Computed values

According to ωB97X-D3(BJ), an intermediate structure in the gas-phase conversion of PtCl₂(CO) and H₂ into PtH₂Cl₂(CO) by oxidative addition (singlet, with both the old and the new bonds) has a distance between the two H atoms of the breaking bond of 0.90 Å, a Mayer bond order of the breaking H–H bond of 0.54, a Pt-H bond distance (bond that forms during the reaction) of 1.68 Å and a bond order (Mayer) of the Pt–H bond formed on going from reactants to products of 0.41.

At the ωB97X-D3(BJ) level, the reactant complex of the gas-phase protolysis WH2Cp2 + HI → WHCp2I + H2 (singlet) shows a hydrogen–hydrogen distance for the bond formed by the reaction of 1.64 Å and a Mayer bond index for the H-H bond formed by the reaction of 0.05.

At the ωB97X-D3(BJ) level, the transition state of the gas-phase protolysis MoH2Cp2 + HCOOH → MoH(HCOO)Cp2 + H2 (singlet path) shows a H···H distance (forming bond) of 0.78 Å and a Mayer BO (H-H, forming) of 0.81.

According to ωB97X-D3(BJ), the gas-phase reaction H2O + SiH(OSiH3)3 → H2 + Si(OH)(OSiH3)3 (second reactant: a molecular model of a hydride; surface modeled: silica) has a H-H distance (new bond in the first product) of 0.76 Å, a H-H Mayer bond order (new bond in the first product) of 1.00, an interatomic distance R(Si-O) of the newly created bond in the second product of 1.63 Å, a Si-O Mayer BO (bond formed, product 2) of 1.34 and a reaction-site Si charge in product 2 (Hirshfeld partitioning) of 0.61 e.

According to ωB97X-D3(BJ), an intermediate of the gas-phase oxidative addition RhCp + H2 → RhH2Cp (triplet, with both the old and the new bonds) has a distance between the two H atoms of the breaking bond of 0.86 Å, a Mayer bond order of the breaking H–H bond of 0.65, a Rh···H separation for the shorter bond made in the reaction of 1.72 Å, a MBO of the shorter Rh–H bond formed by the reaction of 0.35, a Rh–H bond length (longer bond formed by the reaction) of 1.77 Å and a rhodium–hydrogen Mayer bond order for the longer bond formed during the reaction of 0.36.

At the ωB97X-D3(BJ) level, the transition state of the gas-phase silylation MoH2Cp2 + SiH2Cl2 → MoH(SiHCl2)Cp2 + H2 (singlet path) shows a H···H distance (forming bond) of 0.77 Å and a Mayer BO (H-H, forming) of 0.86.

According to ωB97X-D3(BJ), the gas-phase abstraction reaction of H atoms with SiH(CH₃)₃ to give SiH(CH₂)(CH₃)₂ and H₂ has a bond length d_H-H (new bond in product 2) of 0.76 Å and a second-product Mayer bond order for the new H-H bond of 1.00.

According to ωB97X-D3(BJ), the gas-phase oxidative addition Ru(cod)(CO)2 + H2 → RuH2(cod)(CO)2 (cod: 1,5-cyclooctadiene) has a r(H···H) in the product, broken bond of 2.00 Å, a H–H Mayer bond order in the product (cleaved bond) of 0.00, a Ru-H distance (shorter new bond in the product) of 1.60 Å, a Ru-H Mayer bond order (shorter new bond in the product) of 0.87, a Ru-H distance (longer new bond in the product) of 1.62 Å and a Ru-H Mayer bond order (longer new bond in the product) of 0.77.

At the ωB97X-D3(BJ) level, the gas-phase oxidative addition Rh(acac) + H2 → RhH2(acac) (acac: acetylacetonate) (remark: a species has a lower, rearranged form) shows a r(H···H) in the product, broken bond of 1.88 Å, a H–H Mayer bond order in the product (cleaved bond) of 0.05, a Rh-H distance (shorter new bond in the product) of 1.52 Å, a Rh-H Mayer bond order (shorter new bond in the product) of 0.93, a Rh-H distance (longer new bond in the product) of 1.53 Å and a Rh-H Mayer bond order (longer new bond in the product) of 0.92.

According to ωB97X-D3(BJ), the transition state of the gas-phase reaction MoH2Cp2 + Si(OH)2(OSiH3)2 → MoH(OSi(OH)(OSiH3)2)Cp2 + H2 (singlet path; second reactant: a molecular model of a geminal silanol; surface modeled: silica) has a H···H distance (forming bond) of 0.79 Å and a Mayer BO (H-H, forming) of 0.78.

According to ωB97X-D3(BJ), the SiHCl₃ + (CH₃)₂NNH₂ → SiCl₃NHN(CH₃)₂ + H₂ protolysis transition state in the gas phase (singlet path) has a H···H distance (forming bond) of 1.06 Å and a Mayer BO (H-H, forming) of 0.42.

According to ωB97X-D3(BJ), the TS of the addition channel leading to W(OH)₂Cl₂ in the gas-phase reaction of WO₂Cl₂ with H₂ (singlet path) has a breaking-bond distance r(H–H) of 1.11 Å, a Mayer bond order of the breaking H-H bond of 0.41 and a length of the developing hydrogen–oxygen bond of 1.24 Å.

At the ωB97X-D3(BJ) level, the gas-phase addition of H₂ to MoOCl₄ to form MoH(OH)Cl₄ shows a r(H···H) in the product, broken bond of 3.37 Å, a H–H Mayer bond order in the product (cleaved bond) of 0.00, a product Mo-H bond length (bond formed by the reaction) of 1.62 Å, a Mayer bond order of the new Mo-H bond in the product of 0.83, a product H-O bond length (bond formed by the reaction) of 0.98 Å and a Mayer bond order of the new H-O bond in the product of 0.91.

At the ωB97X-D3(BJ) level, an intermediate of the gas-phase oxidative addition Ru(acac)2(CO) + H2 → RuH2(acac)2(CO) (singlet, with both the old and the new bonds; acac: acetylacetonate) shows a distance between the two H atoms of the breaking bond of 0.85 Å, a Mayer bond order of the breaking H–H bond of 0.65 and a Ru-H bond distance (bond that forms during the reaction) of 1.72 Å.

At the ωB97X-D3(BJ) level, the gas-phase reaction SiH₂I₂ + HI → SiHI₃ + H₂ shows a bond length d_H-H (new bond in product 2) of 0.76 Å and a second-product Mayer bond order for the new H-H bond of 1.00.

According to PBE0-D3(BJ), gaseous H2 has a H-H distance of 0.74 Å.